At the r2SCAN level, the point defect O<sub>N</sub> in orthorhombic BC<sub>2</sub>N (space group P222<sub>1</sub>) (-0.8% biaxial strain in the (010) plane, 1/8 doping) shows a M<sub>tot</sub> per cell of 0.969 μB and a maximum atom-resolved spin moment of 0.174 μB.
According to PBEsol, the point defect V<sub>N</sub>[0] in hexagonal Li<sub>3</sub>N (space group P6/mmm) (calculated in a cell of 32 atoms) (remark: doubtful) has a M<sub>tot</sub> per cell of 0.499 μB and a maximum atom-resolved spin moment of 0.014 μB.
At the PBE level, the point defect C<sub>Al</sub>[0] (next to 1 C and 3 N) in rhombohedral Al<sub>6</sub>C<sub>3</sub>N<sub>2</sub> (space group R-3m) (calculated in a cell of 33 atoms) (remark: doubtful: the moment doesn't fit the electron count, so bands are partly filled on this k-mesh) shows a M<sub>tot</sub> per cell of 0.604 μB and a maximum atom-resolved spin moment of 0.056 μB.
At the HSEsol level, the point defect Ga<sub>Sn</sub> in alpha-SnS (with 12.5% gallium) (remark: doubtful) shows a M<sub>tot</sub> per cell of 0.500 μB and a maximum atom-resolved spin moment of 0.165 μB.
According to PBE+D3, a neutral Ga vacancy (site 1 of 3) in InGaN2 (space group Cm) (36-atom cell) has a M<sub>tot</sub> per cell of 2.998 μB and a maximum atom-resolved spin moment of 0.761 μB.
At the PBE+D3(BJ) level, the point defect Ag<sub>Mg</sub> in β-MgCl<sub>2</sub> (space group P-3m1) (1/9 substitution) shows a M<sub>tot</sub> per cell of 1 μB and a maximum atom-resolved spin moment of 0.335 μB.
At the vdW-DF2 level, a vanadium substitutional on tin in trigonal ZrSnS<sub>2</sub>Se<sub>2</sub> (space group P3m1) (1/4 substitution) shows a M<sub>tot</sub> per cell of 1 μB and a maximum atom-resolved spin moment of 1.008 μB.
At the r2SCAN level, the point defect Cu<sub>Zn</sub> in monoclinic ZnMg<sub>3</sub>O<sub>4</sub> (space group P2/m) (1/4 substitution) shows a M<sub>tot</sub> per cell of 1 μB and a maximum atom-resolved spin moment of 0.661 μB.
According to r2SCAN, N substituting for O (4-fold site) in NaLiNb2O6 (space group R3) (1 in 24) has a M<sub>tot</sub> per cell of 1 μB and a maximum atom-resolved spin moment of 0.617 μB.
According to PBEsol, the point defect V<sub>Ba</sub>[0] (site 1 of 2) in hexagonal Ru<sub>2</sub>CaBa<sub>3</sub>O<sub>9</sub> (space group P6<sub>3</sub>/mmc) (calculated in a cell of 30 atoms) (remark: doubtful: the cell isn't fully relaxed) has a M<sub>tot</sub> per cell of 5.054 μB and a maximum atom-resolved spin moment of 1.023 μB.
At the PBE level, Sb substituting for Se (next to 3 Hf) in HfZrS3Se (space group P3m1) (1 in 6) (remark: doubtful: the moment doesn't fit the electron count, so bands are partly filled on this k-mesh) shows a M<sub>tot</sub> per cell of 0.638 μB and a maximum atom-resolved spin moment of 0.113 μB.
At the AM05 level, the point defect Bi<sub>Te</sub> (next to 1 Mo and 2 W) in orthorhombic MoW<sub>3</sub>Se<sub>4</sub>Te<sub>4</sub> (space group Pmm2) (with 25% bismuth) (remark: doubtful) shows a M<sub>tot</sub> per cell of 0.099 μB and a maximum atom-resolved spin moment of 0.038 μB.